First-principles data

GGA-PBE gives HoPt₂Ge₂ (space group P4/nmm) a G of 17 GPa and a modulus of elasticity of 49 GPa.
r2SCAN+U gives CoTcF₆ (space group R-3) an average volume per atom of 13 Å^3/atom.
GGA-PBEsol gives BiMnVO₅ (space group P-1) a crystal density of 5.99 g/cm3.
GGA-PBE gives Pa₂C₂Te (space group I4/mmm) a formation energy of -0.7 eV/atom.
r²SCAN gives Mn₅CoGa₂ (space group Pmn2₁) an average volume per atom of 14 Å^3/atom.
r2SCAN+U predicts that CoMnF₈ (space group P-1) has a formation energy of -2.0 eV/atom.
HSE predicts that LiPO3 (space group C2/c) has a magnetization M of 0.0 μB/atom.
r²SCAN gives Rh₂TlBi (space group P-6m2) an average volume per atom of 21 Å^3/atom.